Computed values

HSE06 hybrid DFT run on β-Ga2O3 (C2/m), Li on Ga's site, charge +1, spin 3/2, on the Ga site with 4 O at a mean 1.84 Å, about Cs symmetry, nucleus: Li with 4 O at 1.81 to 1.93 Å, part of the defect, 1.93 Å from the atom with the most spin (remark: the ground state is unsure) finished: contact hyperfine coupling to the lithium-7 nucleus = -3.35 MHz, ⁷Li dipolar hyperfine coupling T (A∥ = a_iso + 2T) = -0.65 MHz, nuclear quadrupole coupling constant of lithium-7 = 0.19 MHz, Voronoi atomic spin population ρ = -0.008 electrons, N_s↑ − N_s↓ in the atom's PAW sphere = -0.001 electrons, PAW-sphere p spin population of the atom = -0.003 electrons